Calculated properties

When a silver-for-nickel substitution (Ag_{Ni}) in CsCl-type nickel monoaluminide (1 in 16) is calculated with MS1, the density of states within about 0.4 eV of the Fermi energy is 0.412 states/eV per atom. When a hafnium-for-zirconium substitution (Hf_{Zr}) (site 1 of 2) in orthorhombic Ni1 Si1 Zr1 (Imm2) (1 in 8) is calculated with hybrid DFT (HSE06), the density of states within about 0.4 eV of the Fermi energy is 0.434 states/eV per atom. We ran DFT (PBEsol) on Ag2In5 (I4/mmm) and found that its density of states within about 0.4 eV of the Fermi energy is 0.394 states/eV per atom. We ran hybrid DFT (HSE06) on a neutral vacancy on the magnesium sublattice (V_{Mg}) in tetragonal Ca5 Mg1 (P4/mmm) (24-atom cell) and found that its density of states within about 0.4 eV of the Fermi energy is 0.852 states/eV per atom. When an antimony-for-indium substitution (Sb_{In}) (site 3 of 3) in hexagonal In2 Pt3 (P63/mmc) (1 in 16) is calculated with DFT (r2SCAN), the density of states within about 0.4 eV of the Fermi energy is 0.235 states/eV per atom. When monoclinic Al1 Co1 La1 (P21/c) is calculated with r2SCAN+rVV10, the density of states within about 0.4 eV of the Fermi energy is 0.637 states/eV per atom. When Mg2Sc3Ag (P4/mmm) is calculated with OFR2, the density of states within about 0.4 eV of the Fermi energy is 0.984 states/eV per atom. When Na substituting for Mo in Mo (Im-3m) (1 in 32) is calculated with DFT (LDA) (remark: doubtful), the density of states within about 0.4 eV of the Fermi energy is 0.586 states/eV per atom. When a scandium-for-zirconium substitution (Sc_{Zr}) (site 1 of 3) in monoclinic C7 Ti1 Zr6 (C2/m) (1 in 18) is calculated with r2SCAN+SOC, the density of states within about 0.4 eV of the Fermi energy is 0.157 states/eV per atom. When a silver-for-iridium substitution (Ag_{Ir}) in L10 VIr (1 in 16) is calculated with TM, the density of states within about 0.4 eV of the Fermi energy is 0.962 states/eV per atom. We ran hybrid DFT (HSE06) on neutral antisite indium on the palladium sublattice (In_{Pd}) (14-fold site) in rhombohedral Ca1 In2 Pd4 Sn1 (R-3m) (32-atom cell) and found that its density of states within about 0.4 eV of the Fermi energy is 0.290 states/eV per atom. When Sn substituting for Ge (site 3 of 6) in Ge6Si3C (Cm) (1 in 18) is calculated with GFN1-xTB (tight binding), the density of states within about 0.4 eV of the Fermi energy is 0.120 states/eV per atom.